hybrid DFT (HSE06) gives monoclinic F4 Sc1 Tl1 in C2/c a calculated band-gap energy of 5.50 eV.

hybrid DFT (HSE06) predicts that rhombohedral Br1 S1 Sr1 Tl1 in R3m has a calculated band-gap energy of 3.41 eV.

DFT (r2SCAN) gives cubic Co1 Si1 V6 in Pm-3 a calculated band-gap energy of 0.00 eV.

hybrid DFT (HSE06) predicts that trigonal F6 Fr1 Na1 Pb1 in P312 has a calculated band-gap energy of 5.55 eV.

DFT (r2SCAN) predicts that orthorhombic Ga2 Mn1 Sc8 in Immm has a calculated band-gap energy of 0.00 eV.

DFT (r2SCAN) gives Eu2Ir3Ga9 in Cmcm a calculated band-gap energy of 0.00 eV.

hybrid DFT (HSE06) gives orthorhombic Ba2 O10 Ta2 Te1 in Pbca a calculated band-gap energy of 5.03 eV.

DFT (r2SCAN) predicts that monoclinic Co1 Ge2 La2 in C2/m has a calculated band-gap energy of 0.00 eV.

hybrid DFT (HSE06) predicts that Tl2UGeSe4 in P2/m has a calculated band-gap energy of 1.44 eV.

hybrid DFT (HSE06) gives CaTi2O4 in Pnma a calculated band-gap energy of 2.11 eV.

hybrid DFT (HSE06) predicts that CaLaMnFeO6 in Pc has a calculated band-gap energy of 2.61 eV.

r²SCAN+rVV10 gives monoclinic Pm2 S6 Tl2 U1 in C2/m (remark: 4f levels left out) a calculated band-gap energy of 0.84 eV.